rSCAN gives a freestanding sheet of TaS2 (180°-twisted bilayer, S-on-S stacking) a vacuum work function of 6.12 eV. hybrid DFT (HSE06) gives a sheet of C (two layers, parallel, C over a hollow) (remark: doubtful) a vacuum work function of 4.34 eV. DFT-LDA gives a freestanding sheet of NbS2 (double layer, interlayer rotation 180°, S at the Nb top site) a vacuum work function of 6.39 eV. rev-vdW-DF2 gives a freestanding sheet of GeBiSbTe4 (double layer, interlayer rotation 180°, Te over a subsurface Te site) (remark: doubtful) a vacuum work function of 5.36 eV. DFT-LDA predicts that a sheet of TiSe2 (two layers, turned 180°, Se over Ti) (remark: doubtful) has a vacuum work function of 5.65 eV. optB88-vdW predicts that a freestanding sheet of PtNiSe2 (double layer, interlayer rotation 180°, Se at the Ni top site) (remark: doubtful) has a vacuum work function of 5.11 eV. r2SCAN+D3(BJ) predicts that a freestanding sheet of SnSeTe (remark: doubtful) has a vacuum work function of 5.46 eV. DFT-LDA predicts that a freestanding sheet of GaSb (parallel-stacked bilayer, Sb on top of Ga) has a vacuum work function of 4.49 eV. DFT (r2SCAN) predicts that a freestanding sheet of TaSSe (untwisted bilayer, Se facing a hollow of the other layer) (remark: doubtful) has a vacuum work function of 5.86 eV. DFT-LDA predicts that a freestanding sheet of MgSiS3 (180°-twisted bilayer, S-on-S stacking) (remark: doubtful) has a vacuum work function of 5.19 eV. PBE+D3(BJ) predicts that a freestanding sheet of HfSeTe (parallel-stacked bilayer, Te on top of Se) has a vacuum work function of 4.82 eV. r2SCAN+rVV10 predicts that a sheet of IrO2 (two layers, parallel, O over a deeper O) has a vacuum work function of 6.70 eV.